DFT results

With transition-state theory on HSE06-D3(BJ)//r2SCAN+rVV10 with a ωB97M-V cluster correction, we obtain for the etch step (*O)3SiH + HF(g) + H2O(g) → (*O)3SiF + H2(g) + H2O(g) (HF replacing H, with H2O as the proton's relay) on α-cristobalite SiO2(101) slab terminated by 4.9 single Si–OH groups per nm² of surface (1.63 nm² slab model) (remark: r2SCAN+rVV10 missed its lab check on barriers) a log10 of the rate constant of crossing the barrier in s⁻¹ (from the adsorbed state, 25 °C) of -12.0, a log10 of the rate constant of crossing the barrier in s⁻¹ (from the adsorbed state, 250 °C) of -2.0 and a log10 of the rate constant of crossing the barrier in s⁻¹ (from the adsorbed state, 600 °C) of 3.3. With transition-state theory on ωB97M-V//r2SCAN+rVV10, we obtain for the reaction O-Hf(NEtMe)3* + H2O → O-Hf(NEtMe)2(OH)* + HNEtMe (co-reactant's ligand exchange; following O-H* + Hf(NEtMe)4 → O-Hf(NEtMe)3* + HNEtMe; the grafted Hf is bonded to one O and one OH of the surface) on amorphous Ta2O5 with 4.7×10¹⁴ OH/cm² (lateral cell area of 1.27 nm²) (remark: r2SCAN+rVV10 missed its lab check on barriers; a barrierless path may exist; a higher saddle may lie on the way; one patch of a glass that a learned potential made) a log10 of the rate constant of crossing the barrier in s⁻¹ (from the adsorbed state, 300 °C) of 7.6 and a log10 of the rate constant of crossing the barrier in s⁻¹ (from the adsorbed state, 400 °C) of 8.3. With transition-state theory on r2SCAN+rVV10, we obtain for the reaction O-H* + O-MoCl4* → (O)2MoCl3* + HCl (later ligand exchange; following O-H* + MoCl5 → O-MoCl4* + HCl; the grafted Mo is bonded to one O of the surface) on hydroxylated α-Al2O3(0001), with 15.3 bridging OH per nm² (1.37 nm² cell) (remark: this method missed its lab check on barriers) a log10 of the rate constant of crossing the barrier in s⁻¹ (100 °C) of 0.7, a log10 of the rate constant of crossing the barrier in s⁻¹ (200 °C) of 3.1, a log10 of the rate constant of crossing the barrier in s⁻¹ (300 °C) of 4.6 and a log10 of the rate constant of crossing the barrier in s⁻¹ (400 °C) of 5.7. With transition-state theory on RPBE//r2SCAN+rVV10, we obtain for the reaction SiH2Cl* + H* → SiH2* + HCl(g) (elimination from an adsorbed fragment; the group's Cl leaves with the other site's H, and its Si atom bonds to that site) at the two atoms of one dimer (Si-SiH2Cl and Si-H) on otherwise H-covered Si(001)-2×1 (2.36 nm² cell) (remark: not checked against measurements) a log10 of the rate constant of crossing the barrier in s⁻¹ (from the start of the path, 400 °C) of -4.8, a log10 of the rate constant of crossing the barrier in s⁻¹ (from the start of the path, 600 °C) of -0.7, a log10 of the rate constant of crossing the barrier in s⁻¹ (from the start of the path, 800 °C) of 1.9 and a log10 of the rate constant of crossing the barrier in s⁻¹ (from the start of the path, 1000 °C) of 3.6. With transition-state theory on r2SCAN+rVV10, we obtain for the reaction O-H* + SnMe4 → O-SnMe3* + CH4 (first ligand exchange) on β-phase Ga2O3(010) surface after hydroxylation, with areal densities of 5.8 nm⁻² for terminal OH and 5.8 nm⁻² for bridging OH (lateral cell area of 1.37 nm²) (remark: this method missed its lab check on barriers) a log10 of the rate constant of crossing the barrier in s⁻¹ (from the adsorbed state, 100 °C) of -4.5, a log10 of the rate constant of crossing the barrier in s⁻¹ (from the adsorbed state, 200 °C) of -0.9, a log10 of the rate constant of crossing the barrier in s⁻¹ (from the adsorbed state, 300 °C) of 1.4 and a log10 of the rate constant of crossing the barrier in s⁻¹ (from the adsorbed state, 400 °C) of 3.1. With transition-state theory on RPBE//r2SCAN+rVV10, we obtain for the reaction Zn (adatom) + Ga (top layer) → Zn (top layer) + Ga (adatom) (an adatom's exchange into the top layer) on clean GaN(10-10) surface (lateral cell area of 1.32 nm²) (remark: not checked against measurements) a log10 of the rate constant of crossing the barrier in s⁻¹ (700 °C) of 6.6, a log10 of the rate constant of crossing the barrier in s⁻¹ (900 °C) of 7.7 and a log10 of the rate constant of crossing the barrier in s⁻¹ (1100 °C) of 8.4. With transition-state theory on RPBE//r2SCAN+rVV10, we obtain for the reaction Ge (second layer) + Si (top layer) → Ge (top layer) + Si (second layer) (direct exchange between the top two layers; the two bonded atoms swap places directly, with no adatom or vacancy to help) on Cl/Si(001)-(2×1) (lateral cell area of 2.36 nm²) (remark: not checked against measurements) a log10 of the rate constant of crossing the barrier in s⁻¹ (400 °C) of -10.7, a log10 of the rate constant of crossing the barrier in s⁻¹ (600 °C) of -5.2, a log10 of the rate constant of crossing the barrier in s⁻¹ (800 °C) of -1.7 and a log10 of the rate constant of crossing the barrier in s⁻¹ (1000 °C) of 0.7. With transition-state theory on r2SCAN+rVV10, we obtain for the reaction OMe* + H* → MeOH (ligand's removal by adsorbed hydrogen; following MeOH → OMe* + H*) on clean (110) surface of Mo (lateral cell area of 1.12 nm²) (remark: not checked against measurements; the products lie above the transition state) a log10 of the rate constant of crossing the barrier in s⁻¹ (100 °C) of -12.4, a log10 of the rate constant of crossing the barrier in s⁻¹ (200 °C) of -6.9, a log10 of the rate constant of crossing the barrier in s⁻¹ (300 °C) of -3.3 and a log10 of the rate constant of crossing the barrier in s⁻¹ (400 °C) of -0.8. With transition-state theory on r2SCAN+rVV10, we obtain for the reaction Te (adatom) + As (top layer) → Te (top layer) + As (adatom) (an adatom's exchange into the top layer) on clean GaAs(110) surface (lateral cell area of 1.35 nm²) (remark: not checked against measurements; a spin crossing wasn't calculated; its electronic state is in doubt) a log10 of the rate constant of crossing the barrier in s⁻¹ (400 °C) of 5.7, a log10 of the rate constant of crossing the barrier in s⁻¹ (550 °C) of 7.0 and a log10 of the rate constant of crossing the barrier in s⁻¹ (700 °C) of 7.9. With transition-state theory on rev-vdW-DF2//r2SCAN+rVV10, we obtain for the reaction H* + H* → H2(g) (recombinative desorption) at two bonded surface atoms (Ga-H and N-H) on otherwise bare GaN(10-10) surface under −3.0% biaxial strain (lateral cell area of 1.24 nm²) (remark: r2SCAN+rVV10 missed its lab check on barriers) a log10 of the rate constant of crossing the barrier in s⁻¹ (700 °C) of 1.1, a log10 of the rate constant of crossing the barrier in s⁻¹ (900 °C) of 3.3 and a log10 of the rate constant of crossing the barrier in s⁻¹ (1100 °C) of 4.8. With transition-state theory on HSE06-D3(BJ)//r2SCAN+rVV10, we obtain for the reaction O-H* + Ti(NMe2)4 → O-Ti(NMe2)3* + HNMe2 (first ligand exchange) on monoclinic ZrO2(-111) with a bridging hydroxyl coverage of 4.5 OH/nm² (lateral cell area of 1.33 nm²) (remark: r2SCAN+rVV10 missed its lab check on barriers) a log10 of the rate constant of crossing the barrier in s⁻¹ (from the adsorbed state, 100 °C) of 10.9, a log10 of the rate constant of crossing the barrier in s⁻¹ (from the adsorbed state, 200 °C) of 11.3, a log10 of the rate constant of crossing the barrier in s⁻¹ (from the adsorbed state, 300 °C) of 11.6 and a log10 of the rate constant of crossing the barrier in s⁻¹ (from the adsorbed state, 400 °C) of 11.7. Calculations on the etch step (*N)2(*NH)HfF + HF(g) + H2O(g) → (*N)2HfF2···*NH2 + H2O(g) (HF adding across the Hf-N back bond (to *NH), with H2O as the proton's relay; Hf in place of the reacting Si atom; the site also has a dative bond to *NH) on (0001) surface of β-Si3N4 terminated by NH2 (6.0 nm⁻²) and NH (6.0 nm⁻²) (1.50 nm² slab model) with transition-state theory on HSE06-D3(BJ)//r2SCAN+rVV10 (remark: r2SCAN+rVV10 missed its lab check on barriers) yield a log10 of the rate constant of crossing the barrier in s⁻¹ (from the adsorbed state, 25 °C) of 6.8, a log10 of the rate constant of crossing the barrier in s⁻¹ (from the adsorbed state, 250 °C) of 9.6 and a log10 of the rate constant of crossing the barrier in s⁻¹ (from the adsorbed state, 600 °C) of 11.1. With transition-state theory on RPBE//r2SCAN+rVV10, we obtain for the reaction H* + H* → H2(g) (recombinative desorption) at neighbouring atoms of two dimers in one row (Si-H and Si-H) on hydrogen-covered silicon (001)-2×1 surface with a single subsurface antimony atom immediately under the reacting site (lateral cell area of 2.36 nm²) (remark: r2SCAN+rVV10 missed its lab check on barriers; its electronic state is in doubt) a log10 of the rate constant of crossing the barrier in s⁻¹ (400 °C) of 3.3, a log10 of the rate constant of crossing the barrier in s⁻¹ (600 °C) of 5.6, a log10 of the rate constant of crossing the barrier in s⁻¹ (800 °C) of 7.0 and a log10 of the rate constant of crossing the barrier in s⁻¹ (1000 °C) of 8.0. With transition-state theory on r2SCAN+rVV10, we obtain for the etch step *ReO2 + *O → ReO3(g) (the Re is an adatom, and takes O from the terrace) on Re(0001) with a terrace O density of 1.0 per nm² (A = 1.05 nm² per surface cell) (remark: not checked against measurements; a higher saddle may lie on the way; the products lie above the transition state) a log10 of the rate constant of crossing the barrier in s⁻¹ (25 °C) of -8.9, a log10 of the rate constant of crossing the barrier in s⁻¹ (250 °C) of 0.5 and a log10 of the rate constant of crossing the barrier in s⁻¹ (600 °C) of 5.5. With transition-state theory on HSE06-D3(BJ)//r2SCAN+rVV10, we obtain for the reaction O-H* + GaMe3 → O-GaMe2* + CH4 (first ligand exchange) on hydroxylated wurtzite ZnO(0001), with 5.6 bridging OH per nm² (1.08 nm² cell) (remark: r2SCAN+rVV10 missed its lab check on barriers; a more strongly bound state lies off this path; the polar slab has an unscreened field) a log10 of the rate constant of crossing the barrier in s⁻¹ (from the adsorbed state, 100 °C) of -3.2, a log10 of the rate constant of crossing the barrier in s⁻¹ (from the adsorbed state, 200 °C) of 0.2, a log10 of the rate constant of crossing the barrier in s⁻¹ (from the adsorbed state, 300 °C) of 2.3 and a log10 of the rate constant of crossing the barrier in s⁻¹ (from the adsorbed state, 400 °C) of 3.8. With transition-state theory on ωB97M-V//r2SCAN+rVV10 with a CCSD(T) cluster correction, we obtain for the reaction PH2* → PH* + H* (decomposition of an adsorbed fragment; the group's H moves to a surface Si atom that is two bonds from its site) at two neighbouring top atoms (Si-PH2 and bare Si) on otherwise H-passivated 4H-SiC(0001) (lateral cell area of 0.98 nm²) (remark: r2SCAN+rVV10 missed its lab check on barriers) a log10 of the rate constant of crossing the barrier in s⁻¹ (1100 °C) of 11.0, a log10 of the rate constant of crossing the barrier in s⁻¹ (1350 °C) of 11.3 and a log10 of the rate constant of crossing the barrier in s⁻¹ (1600 °C) of 11.5. With transition-state theory on r2SCAN+rVV10, we obtain for the reaction H* + H* → H2(g) (recombinative desorption) at the two atoms of one dimer (Si-H and Si-H) on otherwise clean 2×1 Si0.25Ge0.75(001) (lateral cell area of 2.51 nm²) (remark: this method missed its lab check on barriers; one random arrangement of the alloy) a log10 of the rate constant of crossing the barrier in s⁻¹ (300 °C) of -7.5, a log10 of the rate constant of crossing the barrier in s⁻¹ (400 °C) of -4.3 and a log10 of the rate constant of crossing the barrier in s⁻¹ (500 °C) of -2.0. With transition-state theory on rev-vdW-DF2//r2SCAN+rVV10, we obtain for the etch step *RuO2 + *O → RuO3(g) (the Ru is an adatom, and takes O from the terrace) on Ru(0001) with 1.0 O per nm² on its terrace (1.01 nm² cell) (remark: not checked against measurements; a higher saddle may lie on the way; its electronic state is in doubt; the products lie above the transition state) a log10 of the rate constant of crossing the barrier in s⁻¹ (25 °C) of -5.7, a log10 of the rate constant of crossing the barrier in s⁻¹ (250 °C) of 2.4 and a log10 of the rate constant of crossing the barrier in s⁻¹ (600 °C) of 6.7. With transition-state theory on rev-vdW-DF2//r2SCAN+rVV10, we obtain for the reaction CH3* + H* → CH4(g) (recombinative desorption) at two top atoms that surface each other across a trough (Ga-CH3 and As-H) on otherwise clean GaAs(110) (1.35 nm² cell) (remark: r2SCAN+rVV10 missed its lab check on barriers) a log10 of the rate constant of crossing the barrier in s⁻¹ (400 °C) of 4.9, a log10 of the rate constant of crossing the barrier in s⁻¹ (550 °C) of 6.3 and a log10 of the rate constant of crossing the barrier in s⁻¹ (700 °C) of 7.2. With transition-state theory on r2SCAN+rVV10, we obtain for the etch step *NbOF2 + *F → NbOF3(g) (the Nb is an adatom, and takes F from the terrace) on Nb(110) with a terrace F density of 3.3 per nm² (A = 1.23 nm² per surface cell) (remark: not checked against measurements; its electronic state is in doubt; the products lie above the transition state) a log10 of the rate constant of crossing the barrier in s⁻¹ (25 °C) of 1.5, a log10 of the rate constant of crossing the barrier in s⁻¹ (250 °C) of 6.3 and a log10 of the rate constant of crossing the barrier in s⁻¹ (600 °C) of 8.9. Calculations on the reaction Ga (adatom) + Si (top layer) → Ga (top layer) + Si (adatom) (an adatom's exchange into the top layer) on clean Si(001)-(2×1) surface, ε_xx = ε_yy = +1.5% (lateral cell area of 2.44 nm²) with transition-state theory on HSE06-D3(BJ)//r2SCAN+rVV10 (remark: not checked against measurements; a bare dimer is flat rather than buckled in some state; its electronic state is in doubt; on this stretched face a flat dimer may be lower) yield a log10 of the rate constant of crossing the barrier in s⁻¹ (400 °C) of 3.5, a log10 of the rate constant of crossing the barrier in s⁻¹ (600 °C) of 5.6, a log10 of the rate constant of crossing the barrier in s⁻¹ (800 °C) of 7.0 and a log10 of the rate constant of crossing the barrier in s⁻¹ (1000 °C) of 7.9. Calculations on the reaction Ge-H* + HfCl4 → Ge-Cl* + HfHCl3 (ligand's swap with surface hydrogen) on Ge(100)-(2×1), with one H on each dimer atom (1.28 nm² cell) with transition-state theory on r2SCAN+rVV10 (remark: not checked against measurements; the products lie above the transition state) yield a log10 of the rate constant of crossing the barrier in s⁻¹ (from the adsorbed state, 300 °C) of 1.6 and a log10 of the rate constant of crossing the barrier in s⁻¹ (from the adsorbed state, 400 °C) of 3.2. With transition-state theory on rev-vdW-DF2//r2SCAN+rVV10, we obtain for the reaction O-GaEt2* + H2O → O-GaEt(OH)* + C2H6 (co-reactant's ligand exchange; following O-H* + GaEt3 → O-GaEt2* + C2H6; the grafted Ga is bonded to two O of the surface) on amorphous InGaZnO4 with 6.9×10¹⁴ OH/cm² (lateral cell area of 1.16 nm²) (remark: r2SCAN+rVV10 missed its lab check on barriers; a lower path may exist; one patch of a glass that a learned potential made; other bonds change too) a log10 of the rate constant of crossing the barrier in s⁻¹ (from the adsorbed state, 100 °C) of -2.5, a log10 of the rate constant of crossing the barrier in s⁻¹ (from the adsorbed state, 200 °C) of 0.7, a log10 of the rate constant of crossing the barrier in s⁻¹ (from the adsorbed state, 300 °C) of 2.8 and a log10 of the rate constant of crossing the barrier in s⁻¹ (from the adsorbed state, 400 °C) of 4.2. Calculations on the reaction Hf(NMe2)3* → Hf(NMe2)2* + NMe2* (further dissociation; following Hf(NMe2)4 → Hf(NMe2)3* + NMe2*; the grafted Hf is bonded to three O of the surface) on bare TiO2(101) (anatase) (lateral cell area of 1.16 nm²) with transition-state theory on HSE06-D3(BJ)//r2SCAN+rVV10 (remark: not checked against measurements) yield a log10 of the rate constant of crossing the barrier in s⁻¹ (100 °C) of -22.0, a log10 of the rate constant of crossing the barrier in s⁻¹ (200 °C) of -14.6, a log10 of the rate constant of crossing the barrier in s⁻¹ (300 °C) of -9.8 and a log10 of the rate constant of crossing the barrier in s⁻¹ (400 °C) of -6.4. Calculations on the reaction CH3* + H* → CH4(g) (recombinative desorption) at the two atoms of one dimer (Ga-CH3 and P-H) on otherwise clean GaP(001)-2×4 with mixed dimers (2.36 nm² cell) with transition-state theory on ωB97M-V//r2SCAN+rVV10 (remark: r2SCAN+rVV10 missed its lab check on barriers; a higher saddle may lie on the way; the surface rearranged as it relaxed) yield a log10 of the rate constant of crossing the barrier in s⁻¹ (400 °C) of -0.5, a log10 of the rate constant of crossing the barrier in s⁻¹ (550 °C) of 1.9 and a log10 of the rate constant of crossing the barrier in s⁻¹ (700 °C) of 3.7. Calculations on the reaction O-H* + AlCl3 → O-AlCl2* + HCl (first ligand exchange) on amorphous HfO2 with 6.7×10¹⁴ OH/cm² (lateral cell area of 1.19 nm²) with transition-state theory on rev-vdW-DF2//r2SCAN+rVV10 (remark: r2SCAN+rVV10 missed its lab check on barriers; a higher saddle may lie on the way; a more strongly bound state lies off this path; one patch of a glass that a learned potential made; the products lie above the transition state) yield a log10 of the rate constant of crossing the barrier in s⁻¹ (from the adsorbed state, 100 °C) of 2.0, a log10 of the rate constant of crossing the barrier in s⁻¹ (from the adsorbed state, 200 °C) of 4.2, a log10 of the rate constant of crossing the barrier in s⁻¹ (from the adsorbed state, 300 °C) of 5.7 and a log10 of the rate constant of crossing the barrier in s⁻¹ (from the adsorbed state, 400 °C) of 6.7.